Calculated properties

compound  symmetry  method  remark  mean electron effective mass [m_e]
Ta2S5  C2/c, #15  r2SCAN meta-GGA  -  0.28
Li2GeSiS4  Fmm2, #42  r2SCAN meta-GGA  doubtful  0.36
Cu2MgGeSe4  I-42m  OFR2  doubtful: the gap is so narrow that the bands may be inverted  0.06
LuInV2O8  I-4, #82  r2SCAN+D3(BJ)-ATM  doubtful  1.53
SiGe9  Cm  r2SCAN meta-GGA  doubtful  0.12
Ca2SrHf2O7  I4/mmm, #139  HISS+SOC  -  0.50
Cs2LaAgI6  P-3m1, #164  vdW-DF3-opt1  -  0.57
Li2TlAlSe2S2  C2, #5  r2SCAN meta-GGA  -  0.24